We ran PBE on HfSnSe4 in P4/mmm (at 1 GPa) and found that its mean density of states in a window of roughly ±0.2 eV centred on E$_F$ is 0.585 states/eV per atom.
We ran r2SCAN on MoP in P-6m2 and found that its mean density of states in a window of roughly ±0.2 eV centred on E$_F$ is 0.373 states/eV per atom and its mean Fermi velocity ⟨v$_F$⟩ is 6.403 10⁵ m/s.